Be₂Zn₂STe₃ in Cm ((001) plane strained biaxially by +2%) was studied in AM05, where its atomic volume equals 23.6 Å^3/atom.